Crystal & Symmetry & Theory & Remark & Result \\
\hline
NiCo2Si & Fm-3m, no. 225 & PET-OMat-S (machine-learned potential) & doubtful: the cell is unstable against strain in DFT & VRH shear modulus G 46.85 GPa; E_VRH 131.2 GPa; C11 227.3 GPa; C12 217.4 GPa; C44 133.4 GPa; ν_VRH 0.401 \\
Al7As3Sb4 & Cm, no. 8 & PET-OMAD-S (machine-learned potential) & - & VRH shear modulus G 30.95 GPa; E_VRH 78.40 GPa; ν_VRH 0.267; calculated Vickers hardness (empirical relation) 4.673 GPa; polycrystalline longitudinal sound velocity 4.891 km/s; vt (polycrystal) 2.758 km/s \\